Calculated properties

Q: What does r2SCAN+rVV10 give for TiTaS4 in C2/m?
A: The Fermi-level DOS projected onto Ti 3d orbitals (per eV per Ti atom) is 0.83, the Fermi-level DOS projected onto Ta 5d orbitals (per eV per Ta atom) is 0.77 and the Fermi-level DOS projected onto S 3p orbitals (per eV per S atom) is 0.13.